Computed values

Calculations on a (101) film of intermetallic Co₂PtNi₂Al₅ (about 8 Å thick, orientation given in the ordered crystal's axes, with silicon in place of the outermost aluminum) with r2SCAN (remark: doubtful) yield a work function of 4.48 eV. Calculations on a (100)-oriented surface of intermetallic Fe₂Pd₆Cu in Fmmm (3.9 Å thick layer) with r2SCAN yield a work function of 4.81 eV. Calculations on a (112̄0)-oriented surface of intermetallic Au₃Ag₂In in P6̄m2 (7.4 Å thick layer) with HSE06 yield a work function of 4.43 eV. Calculations on a (101̄0)-oriented surface of Hf₂AsP in R3̄m (4.3 Å thick layer) with r2SCAN yield a work function of 4.09 eV. With PBEsol, we obtain for a (100)-oriented surface of USbTe in P4/nmm (8.5 Å thick layer) a work function of 4.06 eV. Calculations on a (100) film of intermetallic Pd₂Zn₅ (slab thickness of about 13 Å) with HSE06 yield a work function of 4.30 eV. With MS-B86bl, we obtain for the (010) surface of AgSn5 in Cmmm (14.7 Å film) a work function of 4.07 eV. Calculations on a (112̄0)-oriented surface of intermetallic MoNiCu in P6̄m2 (6.1 Å thick layer) with PBEsol yield a work function of 5.11 eV. Calculations on a (101̄1)-oriented surface of intermetallic Mg₃Ni₂In₂ in R3̄m (11.5 Å thick layer) with r2SCAN (remark: doubtful: the cells may differ in a second way, such as a distortion that only some of them made, so their differences needn't come from the stated change) yield a work function of 3.47 eV. With HSE06, we obtain for a (112̄0)-oriented surface of Mn₃N (manganese nitride) in P6̄m2 (6.4 Å thick layer) (remark: doubtful: the result may owe much to the strain of another method's geometry) a work function of 3.59 eV. With HSE06, we obtain for a (110)-oriented surface of CsFe₂Se₃ (cesium iron selenide) in Cmcm (14.8 Å thick layer) (remark: doubtful) a work function of 3.90 eV. With r2SCAN, we obtain for a (101)-oriented surface of intermetallic CaV₂Ga₄ in I4/mmm (12.1 Å thick layer) a work function of 4.72 eV. Calculations on a (110)-oriented surface of intermetallic TaCoCuAl in F4̄3m (10.5 Å thick layer) with OFR2 yield a work function of 4.66 eV. Calculations on a (0001)-oriented surface of intermetallic CoCu₄ in R3̄m (10.3 Å thick layer) with PBEsol yield a work function of 4.96 eV. With PBEsol, we obtain for a (10-10) film of intermetallic Hf₂Ni₄ZnGa (about 10 Å thick, with palladium in place of the outermost nickel) a work function of 4.02 eV. With PBEsol, we obtain for the (100) surface of V5Pd7 in C2/m (12.2 Å film) a work function of 4.54 eV. Calculations on a (010)-oriented surface of SrY₂Te₄ (strontium yttrium telluride) in Cmcm (14.2 Å thick layer) with PBEsol yield a work function of 5.21 eV. Calculations on a (112̄0)-oriented surface of intermetallic AgZn₂Ga in R3m (5.8 Å thick layer) with PBEsol (remark: doubtful) yield a work function of 4.32 eV. Calculations on a (101)-oriented surface of intermetallic YMn₂Ga₄ in I4/mmm (12.1 Å thick layer) with HSE06 yield a work function of 4.42 eV. With r2SCAN, we obtain for a (110)-oriented surface of intermetallic Ba₂Ca₃Ag₂ in C2/m (4.2 Å thick layer) a work function of 2.41 eV. With PBEsol, we obtain for a (001)-oriented surface of intermetallic Ta₅Ru₆Ni in Immm (19.1 Å thick layer) a work function of 4.78 eV. Calculations on the (11-20) surface of Mo4InGeC2 in P-6m2 (6.2 Å film) with HSE06 yield a work function of 4.05 eV. With HSE06, we obtain for a (100)-oriented surface of Nb₅SiAs₂ in I4/mcm (10.0 Å thick layer) a work function of 4.14 eV. Calculations on a (001) film of CaInF₆ (calcium indium fluoride) (slab thickness of about 13 Å) with LDA yield a work function of 9.86 eV.